Within r2SCAN+SOC, tetragonal MgBeHg2Te4 in I-42m, #121 is found to have a mean atomic volume of 31 Å³ per atom.
triclinic K2Ca2I5Br in P1, #1 was studied in r2SCAN, where its mean atomic volume equals 44 Å³ per atom.
orthorhombic Mo2Rh in Cmme, #67 was studied in r2SCAN, where its mean atomic volume equals 15 Å³ per atom.
Within PBEsol, Pb3GeSn2 in P3m1 is found to have a mean atomic volume of 36 Å³ per atom.
Within PBEsol, SrCoRuGe2 in I-4m2 is found to have a mean atomic volume of 18 Å³ per atom.
orthorhombic LaPd2As2 in Fmmm, #69 was studied in HISS+SOC, where its mean atomic volume equals 19 Å³ per atom.
monoclinic GaAl3PAs3 in Cm, #8 (-1.5% biaxial strain in the (010) plane) was studied in vdW-DF2, where its mean atomic volume equals 24 Å³ per atom.
orthorhombic Cd3HgS3Se in Amm2, #38 was studied in MS0, where its mean atomic volume equals 27 Å³ per atom.